First-principles data

La2Ni4GaAs3 (P-4m2) | r2SCAN meta-GGA | interband ε2 (3 eV) 10 | interband ε2 (5 eV) 8.6